First-principles data

compound, case, functional, remark, out-of-plane polar off-centering of cations relative to anions in cation plane 1 [Å], out-of-plane polar off-centering of cations relative to anions in cation plane 2 [Å], out-of-plane polar off-centering of cations relative to anions in cation plane 3 [Å], out-of-plane polar off-centering of cations relative to anions in cation plane 4 [Å], out-of-plane polar off-centering of cations relative to anions in cation plane 5 [Å], out-of-plane polar off-centering of cations relative to anions in cation plane 6 [Å]
tetragonal (P4mm) BaTiO3(001) sandwiched between short-circuited Al(001) electrodes, "16 cation planes thick, ending in TiO2 below and BaO above, fcc Al strained to fit the film, started as one domain, polarized away from the top interface, planes counted from the interface that the polarization points away from", r²SCAN+rVV10, not checked against measurements; an electrode reconstructed, 0.51, 0.19, 0.17, 0.17, 0.14, 0.15
a shorted capacitor of polar (Pca21) ZrO2 (111) between V(111) electrodes, "6 cation planes thick, bcc V strained to fit the film, abrupt single-domain model, polarization counted from cubic fluorite, planes counted from the interface that the polarization points away from", r²SCAN+rVV10, not checked against measurements; an electrode reconstructed, 0.18, 0.18, 0.18, 0.18, 0.17, 0.17
a shorted capacitor of tetragonal (P4mm) PbTiO3 (001) between VN(001) electrodes, "16 cation planes thick, ending in TiO2 below and PbO above, rock-salt VN strained to fit the film, abrupt single-domain model, polarized away from the top interface, planes counted from the interface that the polarization points away from", r²SCAN+rVV10, not checked against measurements; the electrode is strained by up to 5.3%, 0.71, 0.43, 0.55, 0.38, 0.51, 0.36
a shorted capacitor of wurtzite Al0.67Sc0.33N (0001) between Ru(0001) electrodes, "8 cation planes thick, ordered alloy with zigzag chains of the rarer cation, hcp Ru strained to fit the film, abrupt single-domain model, polarized from bottom to top, with one N moved from the film's outermost layer into the electrode at the bottom interface, one per 83 Å², neutral cell, planes counted from the interface that the polarization points away from", r²SCAN+rVV10, not checked against measurements, 0.46, 0.50, 0.51, 0.52, 0.52, 0.51
a shorted capacitor of wurtzite Zn0.67Mg0.33O (0001) between N-ended HfN(111) electrodes, "8 cation planes thick, ordered alloy with zigzag chains of the rarer cation, rock-salt HfN strained to fit the film, abrupt single-domain model, planes counted from the interface that the polarization points away from", r²SCAN+rVV10, not checked against measurements; an electrode reconstructed, 0.57, 0.59, 0.59, 0.59, 0.59, 0.59
short-circuited TiN(111)/Al0.67Sc0.33N(0001)/TiN(111) capacitor with a wurtzite film and Ti-terminated electrodes, "8 cation planes thick, ordered alloy with zigzag chains of the rarer cation, rock-salt TiN strained to fit the film, abrupt single-domain model, with Ru in place of the metal of the electrode's first plane at its top interface, polarized toward the top interface, planes counted from the interface that the polarization points away from", r²SCAN+rVV10, not checked against measurements; the electrode is strained by up to 5.6%, 0.63, 0.52, 0.53, 0.54, 0.53, 0.54